Computed values

formula, system, method, remark, result
clean C54-TiSi2(001), "C atom (bonded to 3 H and C) of intact adsorbed acetic acid, at a coverage of 0.64/nm²", r2SCAN ΔSCF on r2SCAN+rVV10 geometries, "not checked against measurements; the thin slab distorts; the surface is metastable, as it has a lower form", "C 1s core-level shift (CLS) referenced to C with 3 H and one C as neighbors in the free AcOH molecule, with the surface's pre-adsorption work function added -2.28 eV; ΔBE_initial(C 1s) vs C bonded to 3 H and C in gas-phase AcOH (adsorbate-free surface WF added) 0.01 eV; final-state contribution to the C 1s core-level shift relative to C bonded to 3 H and C in gas-phase AcOH after adding the work function of the adsorbate-free surface -2.29 eV"
dissociation of adsorbed SiF3I into adsorbed SiF2I and F on the Co/Si-terminated CoSi(100) surface, -, rev-vdW-DF2, not checked against measurements, ΔE_rxn (species adsorbed separately) -0.95 eV
bare Al(111), "Cl atom (in Cl2MoO; bonded to Mo, and to Al of the surface) of the adsorbed product of the step MoO2Cl2 → MoOCl2* + O*, coverage 0.91 per nm²", r2SCAN on r2SCAN+rVV10 geometries, the product may have lower forms, "atoms-in-molecules (AIM) charge on Cl in the ground state -0.75 e; final-state Bader charge of Cl, including the core-hole charge -0.12 e; increase in the adsorbate's Bader electron population with the core hole (an overestimate of the charge transfer) 0.58"
low-cristobalite SiO2(101) (single-silanol coverage: 4.9 nm⁻²), "band of the antisymmetric Ru-C stretch of CH bonded to two C and Ru (one mode per cell) at the reacting site after the step O-H* + RuCp2 → O-Ru(C5H5)* + CpH, A_cell = 1.6 nm²", GGA-PBEsol, such values missed their lab check in r2SCAN+rVV10; the product may have lower forms, ν̃_harm 483 cm^-1
"peroxide O-O dimer (self-trapped holes, defect charge +2) in amorphous In-Ga-O (2:1 In:Ga)", "on atoms up to a few Å from a valence-band-edge O atom initially bound to In (2.02 Å), In (2.07 Å) and In (2.14 Å)", HSE, "a learned potential made the glass; not checked against measurements, and a related check on crystals missed; a single hole may be bound too weakly; one site in one model", effective two-electron correlation energy (U_eff) -0.99 eV
AlN(0001) with 75% of the top-layer Al atoms terminated by OH and 25% by H2O, "etch step *Al + *OH + HF(g) + NH3(g) → *Al-F + H2O(g) + NH3(g) (HF turning OH into H2O, with NH3 as the proton's relay), 1.00 nm² slab model", r2SCAN+rVV10, "other bonds change too; the polar slab has an unscreened field; the saddle covers only a later part of the step; the surface is metastable, as it has a lower form", zero-point correction to the activation barrier (from the start of the path) -0.06 eV; ZPE correction to the transition-state energy relative to the separated reactants 0.19 eV
surface reaction CF2O_ads → CFO_ads + F_ads on single-crystal Ru(0001), -, rev-vdW-DF2, not checked against measurements, ΔE_rxn (species adsorbed separately) -0.89 eV
beta-trisilicon tetranitride, "Ge–vacancy defect pair (Ge_{Si}–V_{N}), at the N site with 3 Si neighbors (average distance 1.73 Å), spin moment 1 μB in the 0 charge state and 0 μB in the -1 charge state, with the -1 charge state in a metastable structure", HISS, -, ΔQ (0/-1) 2.80 amu^½ Å; largest atomic displacement between the 0 and -1 charge states 0.27 Å
"Pt single atom + V_Se(top) + V_Se(bottom), same column, in free-standing 1H-MoSe2 monolayer", -, RPBE on r2SCAN+rVV10 geometries, not checked against measurements; the top is a crossing of two electronic states; leaving the opening costs more, energy barrier for passing through the monolayer from the landing site 1.70 eV
4H-carborundum, "B–vacancy defect pair (B_{Si}–V_{C}), 4H polytype, charge +1, C3v symmetry, local vibrational mode: the only one, mostly of atoms other than the defect's B, 2-fold degenerate, in a phonon gap", r²SCAN, "its lab check passed, but had no case like this", ν_harm 692 cm^-1; harmonic LVM frequency for ¹⁰B instead of ¹¹B at the defect B site 694 cm^-1
germanium-I, "C–N defect pair (C_{Ge}–N_{Ge}), at the measured lattice, charge -1, atom: C with 3 Ge at 1.94 Å, part of the defect", r2SCAN ΔSCF, such values missed their lab check; one k-point can split like atoms by about 0.3 eV, "C 1s core-level binding energy shift relative to substitutional C on the Ge site in charge state 0 -1.81 eV; initial-state term of ΔEB(C 1s) (reference: C on the Ge site, defect charge 0) -1.77 eV; final-state contribution to the C 1s core-level shift relative to C on the Ge site in charge state 0 -0.04 eV"
the aqueous cleavage of the In-O bond of In(OH)2(H2O)-OIn(OH)2(H2O) (a cluster model of In2O3) by HBr, "3 further explicit waters, etchant at 1 mol/L, its parts already together, a path on which the metal first binds the new group", ωB97M-V/SMD//B3LYP-D4, "this method missed its lab check; a structure keeps a stray imaginary mode; includes the metal's uptake of water; the metal may hold too few waters; forms with a further bridge, which can be much lower, were left out", relative electronic energy of the intermediate with the bond uncleaved and a new ligand other than water at the metal center (separated reactants = 0) -187.4 kJ/mol
rocksalt MgO/CaO (110) superlattice, "3 and 1 cation planes in turn, stress-free, space group Pmmm", DD-PBE0 on r2SCAN+rVV10 geometries, not checked against measurements, calculated band gap 7.0 eV
amorphous In-Ga-Zn oxide (In:Ga:Zn = 5:1:6), "O atom (bonded to 2 In and 2 Zn; 3.75 Å from the defect) at an O vacancy (charge +2; the missing O was bonded to 2 In and 2 Zn; nearest metals Zn at 2.0 Å, Zn at 2.4 Å, In at 2.4 Å, In at 2.7 Å and Zn at 3.0 Å)", r²SCAN, such values missed their lab check; a learned potential made the glass, ¹⁷O C_Q 2.86 MHz; EFG asymmetry parameter η 0.70
"SiMe3(NHSiMe3) adsorbed on TiN(111), with a full layer of O in the places of the next N, and H on one O in three", "molecular adsorbate, areal density 0.62 nm⁻²", r2SCAN+rVV10, an idealized termination, "E_def(surface) 0.04 eV; adsorbate contribution to the deformation energy 0.15 eV; interaction term of the adsorption energy, with adsorbate and surface in their deformed geometries -1.23 eV; dispersion component of the adsorption energy from the nonlocal correlation functional -0.60 eV"
the gas-phase dissociative ionization e⁻ + CHFBr → CFBr⁺ + H + 2 e⁻, -, B2GP-PLYP-D3(BJ)//ωB97X-D3(BJ), not checked against measurements, 0 K thermochemical threshold energy 13.00 eV